First-principles data

According to r2SCAN on HSE06 geometries, a Mn$_{Mg}$ center in magnesium oxide (charge 0, spin 5/2, about Oh symmetry, nucleus: Mg with 6 O at 2.06 to 2.11 Å, 4.22 Å from the atom with the most spin, mean of 6 alike) (remark: the isotropic part lacks core polarization) has an isotropic ²⁵Mg hyperfine coupling a of -0.47 MHz and an axial ²⁵Mg hyperfine coupling b (A∥ = a + 2b) of -0.09 MHz.